* Ca5Tl4Sn (#123): DFT (PBEsol) volume per atom 28 Å^3/atom
* Ta2Nb2VN5 (#187), (0001) biaxial strain, ε_∥ = +3%, ε_⊥ = 0: PET-OMAD-S (machine-learned potential) ΔE vs. the undeformed cell 38.55 meV atom⁻¹, avg. in-plane stress (+ = tension) 18.79 GPa